DFT results

a vacant Si site near the interface of Al2O3 on 4H-SiC(0001) (in 4H-SiC, 4.0 Å from C-face Al2O3/4H-SiC(000-1) interface 2, site coordinated by 4 C) was studied in hybrid DFT (HSE06) (remark: one site in one model; a metastable level; the defect moves or rebonds away from this site; includes a wider rearrangement of the stack; involves a charge that breaks a bond of the interface's own; this method missed its lab check; includes rebonding), where its optical transition level for charge +1 → 0 above EV of 4H-SiC equals 2.35 eV, its E_relax after vertical transition (+1 → 0) equals 0.81 eV, its optical transition level for charge 0 → +1 above EV of 4H-SiC equals 0.76 eV, its E_relax after vertical transition (0 → +1) equals 0.78 eV and its mass-weighted structural difference between the equilibrium geometries in charge states +1 and 0 equals 19.8 amu^½ Å.
interstitial H near SiO2 on Si-strained Si0.5Ge0.5(001) (on the a-SiO2 side, 0.4 Å from interface 2, bonds to Si: 1 at charge +1, 1 at charge -1) was studied in hybrid DFT (HSE06) (remark: one site in one model; includes a wider rearrangement of the stack; its rebonding leaves an atom further out short of a bond; its depth differs with its charge; this method missed its lab check), where its trap energy ET − EV for the +1/0 transition, with respect to the Si0.5Ge0.5 valence band equals 0.29 eV, its depth of the (+1/0) level below the Si0.5Ge0.5 conduction band minimum equals 0.45 eV, its (+1/0) charge transition level above the VBM of amorphous SiO2 equals 4.94 eV and its Ec − E(+1/0), amorphous SiO2 equals 2.53 eV.
A Ga atom (bonded to 4 O at 1.82 to 1.89 Å) (the higher in coupling of 2 such) in amorphous In-Ga-Zn oxide (In:Ga:Zn = 4:1:1) (defect-free, quenched sample 7) was studied in r2SCAN with semicore states (remark: such values missed their lab check; a learned potential made the glass), where its C_Q (e²qQ/h) of ⁷¹Ga equals 14.9 MHz.
Within transition-state theory with Eckart tunneling on PW6B95-D3(BJ)//ωB97X-D3(BJ), the gas-phase ligand-exchange reaction Nb(CH3)3Cl2 + Zn(C2H5)2 → Nb(C2H5)(CH3)2Cl2 + Zn(C2H5)(CH3) (remark: not checked against measurements; a lower saddle may exist) is found to have a log₁₀[k∞(100 °C)/(cm³ molec⁻¹ s⁻¹)] of -19.2, a log₁₀[k∞(200 °C)/(cm³ molec⁻¹ s⁻¹)] of -18.6, a log₁₀[k∞(300 °C)/(cm³ molec⁻¹ s⁻¹)] of -18.2 and a log₁₀[k∞(400 °C)/(cm³ molec⁻¹ s⁻¹)] of -17.9.
An H atom (neighbours Zn at 1.59 Å (which has 4 O), Ga at 1.74 Å (4 O); nearest O at 2.36 and 2.46 Å) at interstitial H (charge -1; as H on metal; nearest metals Zn at 1.6 Å, Ga at 1.7 Å, Zn at 3.0 Å, Ga at 3.2 Å and In at 3.3 Å) in amorphous InGaZnO4 (cooled at 3 K/ps) was studied in DFT (r2SCAN) (remark: such values missed their lab check, which had only other elements; a learned potential made the glass; usually not the lowest form at this charge), where its nuclear quadrupole coupling constant C_Q of ²H equals 0.089 MHz and its electric-field-gradient (EFG) asymmetry η equals 0.16.
the decomposition of SiHCl3* to SiHCl2* + Cl* over silicon-terminated CoSi2(111) with preadsorbed cobalt (5.4 atoms/nm²) (A = 1.12 nm²) was studied in harmonic transition-state theory on rev-vdW-DF2 (remark: this method missed its lab check on clean surfaces' barriers; the program warned about an electronic state; DFT didn't follow the whole path), where its log10 of the reverse rate constant in s⁻¹ at 300 °C, per site at unit coverages equals -3.9 and its log10 of the reaction probability per gas-surface collision at 300 °C equals 0.0.
Al(Me-amd)Cl adsorbed on Al/Cu-terminated η2-CuAl(001) (axes b < c < a) (Me-amd: N,N'-dimethylacetamidinate) was studied in r2SCAN+rVV10//rev-vdW-DF2 (remark: the same calculation in rev-vdW-DF2 missed its lab check), where its E_form (ref. Al(s), CH4(g), NH3(g), HCl(g), H2(g)) equals 0.56 eV.
Within DD-PBE0 on HSE06 geometries, Si on Hf's site next to a vacancy of O in HfO2 [Pca21] (charge -1, spin 1/2, on the O site with 3 Hf at a mean 2.10 Å, about C1 symmetry, nucleus: O with 1 Si at 1.74 Å and 2 Hf at 2.07 to 2.20 Å, 1.74 Å from the atom with the most spin) (remark: the electron may be partly the host's own) is found to have an isotropic ¹⁷O hyperfine constant A_iso of -6.51 MHz, a ¹⁷O anisotropic HFCC A_aniso (A∥ = A_iso + 2A_aniso) of -4.39 MHz, a ¹⁷O quadrupole coupling constant of -3.58 MHz and a net spin within the atom's Voronoi cell of 0.040 electrons.
Within RPBE//rev-vdW-DF2, the reaction Ni(CH2CHCH2)(Cp)* + H* → Ni(Cp)* + CH3CHCH2* on Al-terminated Ni2Al3(10-11) (remark: only an estimate, as no saddle converged) is found to have a transition-state energy relative to the separately adsorbed reactants of 1.11 eV.
An N atom (in a molecule with no bond to the surface; bonded to H, C and N; donating an H bond to O) of intact adsorbed 1,2,4-triazole on α-cristobalite SiO2(101) with 2.4 OSiMe3 and 2.4 OH per nm² (coverage 0.61 per nm²) was studied in r2SCAN+rVV10 (remark: one of several forms of this termination), where its N–H bond length equals 1.02 Å, its N–C bond length equals 1.34 Å, its bond distance R(N–N) equals 1.35 Å, its H···O hydrogen-bond length (as donor) equals 1.81 Å and its vertical position with respect to the top non-H surface atom prior to adsorption equals -1.3 Å.
Within LAK ΔSCF on r2SCAN geometries, a Ga atom (with a share of the trapped electrons; neighbours O at 1.85, 1.85 and 1.95 Å; nearest metal In at 2.71 Å; 2.54 Å from the defect) at an O vacancy holding one H (charge -1; as H on metal; the missing O was bonded to 1 In and 2 Ga; nearest metals Ga at 1.9 Å, In at 2.0 Å, Ga at 2.5 Å, Zn at 2.7 Å and In at 3.1 Å) in non-crystalline In–Ga–Zn oxide with [In]:[Ga]:[Zn] = 1:2:1 (remark: not checked against measurements; a learned potential made the glass; metals trap two of the electrons, and in HSE06 such forms are almost never as stable as charge +1; includes a lasting rearrangement of the glass; without the cell's charged background, about 0.2 eV higher per unit of positive charge) is found to have a ΔBE(Ga 2p) relative to the Ga mean in the defect-free film of -0.74 eV.
Within RPBE//rev-vdW-DF2, chlorine transfer to the surface (SiHCl3* → SiHCl2* + Cl*) on tetragonal MoSi2(112) with Si termination and an initial Si adatom density of 16.9 nm⁻² (A = 1.24 nm²) (remark: the layer has a lower arrangement that the search missed; the surface itself rearranges; counts from the reactant's rearranged layer; the top may be too high, as its layer is in a higher form than the reactant's) is found to have an ETS − E(gas-phase reactant) of 0.97 eV and a change in apparent activation energy relative to the clean surface, both measured from the gas phase of -0.06 eV.
Interstitial C paired with W substituting for Mo in Mo [Im-3m, cubic] (1.96 Å pair in a 108-site cell, 4 host atoms common to both first shells, C–Mo coordination number 5) was studied in RPBE on rescaled r2SCAN geometries (remark: not checked against measurements), where its pair binding energy (positive when binding is favorable) equals -0.079 eV.
Within r2SCAN+rVV10, a surface N atom (bonded to 3 Ga, and to O of the adsorbate; 0.2 Å below the adsorbate-free surface's top heavy atom) beside adsorbed atomic O on bare, unpassivated (10-10) GaN (coverage 1.01 × 10¹⁴ cm⁻²) is found to have a smallest bond length d(N–Ga) of 1.89 Å, a largest bond length d(N–Ga) of 1.96 Å and a N(surface)-O(adsorbate) bond distance of 1.52 Å.
Within ωB97M-V without VV10//ωB97X-D3(BJ), gaseous GaCl2(iPr-amd) (name: dichloro(N,N'-diisopropylacetamidinato)gallium) is found to have a μ_tot of 6.37 D.
a single Si adatom on 4H-SiC(0001), with one H on each top Si atom was studied in r2SCAN+rVV10 (remark: not checked against measurements; the adatom is metastable, as it's lower once it enters or rearranges the surface; it has partly or wholly broken a bond of the surface), where its energy of adsorption from the free atom (negative for stable adsorption) equals -1.885 eV.
Within rev-vdW-DF2, solid C2F6Te2 (SMILES FC(F)(F)[Te][Te]C(F)(F)F) (molecular crystal, sp. gr. P21/c, Z(primitive) = 4) is found to have a density ρ of 3.457 g/cm³, a lattice parameter along the unique axis of 11.268 Å and a lowest optical phonon frequency at q = 0 of 23 cm^-1.
Within PBEsol on HSE06 geometries, substitutional Tc on the Zn site in wurtzite ZnO [P63mc, hexagonal] (charge +1, spin 2, about Cs symmetry, nucleus: Zn with 4 O at 1.95 to 1.96 Å, 3.41 Å from the atom with the most spin, mean of 2 alike) (remark: the isotropic part lacks core polarization) is found to have a ⁶⁷Zn isotropic hyperfine interaction A_iso of 5.89 MHz and an axial component (A∥ − A_iso)/2 of the ⁶⁷Zn hyperfine tensor of 0.29 MHz.
The band of the rock of CH3 bonded to C (mixed with the twist of CH2 bonded to C and Zn; twist of CH2 bonded to C and Rh; the highest in wavenumber of 4 such; 2 modes per cell) at the reacting site after the step ZnEt2 → ZnEt* + Et* on clean (111) surface of rhodium (simulation cell of 1.0 nm²) was studied in rev-vdW-DF2 (remark: not checked against measurements; the product may have lower forms), where its surface-normal component of the infrared intensity per cell equals 0.0 km/mol.
Within DD-PBE0 on r2SCAN geometries, an additional yttrium atom in the amorphous HfO2 matrix (charge state +3, averaged over cells) (remark: not checked against measurements; a learned potential made the glass; a lower path may be missing; the glass settles at the lowest site, which raises the barrier) is found to have an effective migration barrier over 10 Å, measured from the lowest site of 5.08 eV.
Substitutional Y on the Al site next to substitutional Mg on the Al site in w-AlN (+1 charge state, S = 1, near-C1 symmetry) was studied in hybrid DFT (HSE06), where its total spin-up minus spin-down population of the Al atoms equals -0.01 electrons, its total spin-up minus spin-down population of the Mg atoms equals 0.03 electrons, its total spin-up minus spin-down population of the N atoms equals 1.92 electrons and its total spin-up minus spin-down population of the Y atoms equals 0.06 electrons.
Within harmonic transition-state theory on r2SCAN+rVV10//rev-vdW-DF2, dissociation of adsorbed SiHCl3 into SiCl3* and H* on Si-terminated NiSi2(111) bearing 7.8 CO per nm² (A = 1.15 nm²) (remark: the same calculation in rev-vdW-DF2 missed its lab check on clean surfaces' barriers; the surface itself rearranges; the layer rearranges into a lower form than its reference; the layer has a lower arrangement that the search missed; counts from the reactant's rearranged layer; the top may be too high, as its layer is in a higher form than the reactant's; the layer is metastable; only an estimate, as no saddle converged; may be too fast, as any rise to the separated fragments isn't counted) is found to have a log10 of the forward rate coefficient in s⁻¹ at 200 °C of -5.8, a log10 of the forward rate coefficient in s⁻¹ at 300 °C of -2.8 and a log10 of the forward rate coefficient in s⁻¹ at 400 °C of -0.6.
Within DFT (r2SCAN), Si on Ge's site next to Si on Ge's site in α-quartz GeO2 [P3121] (charge 0, C1 symmetry, atom: the other of the defect's two Si, with 4 O as neighbours) is found to have an on-site IFC along the stiffest principal axis (rest of the lattice fixed) of 49.3 eV/Å², a middle eigenvalue of the on-site force-constant matrix with all other atoms held fixed of 44.3 eV/Å² and a self-force constant along the softest principal axis with the rest of the lattice frozen of 42.6 eV/Å².
a V_Si(H)_4 complex in the near-interface region of Si4O5N2 on Si(001) (1.0 Å deep in Si, measured from interface 1) was studied in DFT (r2SCAN) (remark: one site in one model; shallow levels aren't counted), where its defect charge stable across the Si bandgap equals 0.00 e.